formula & case & method & remark & absolute IR intensity A per cell (E-field perpendicular to the surface) [km/mol] \\
\hline
otherwise H-covered Si(110) & band of the antisymmetric deformation of CH3 bonded to Si (2 modes per cell) at the reacting site before the step SiH2CH3* → SiH* + CH4(g) (at two bonded surface atoms (Si-SiH2CH3 and Si-H)), 1.3 nm² cell & r²SCAN+rVV10 & not checked against measurements; this method's intensities are noisy on Si and Ge, and weak ones by twofold or more & 3.5 \\
OH-terminated α-cristobalite SiO2(101) with 4.9 single Si-OH groups per nm² & band of the twist of CH2 bonded to C and Si (mixed with the rock of CH3 bonded to C; the higher in wavenumber of 2 such; one mode per cell) at the reacting site after the step O-H* + Si(nPr)Cl3 → O-Si(nPr)Cl2* + HCl, cell covering 1.6 square nanometres & GGA-PBEsol & not checked against measurements; the product may have lower forms & 0.1 \\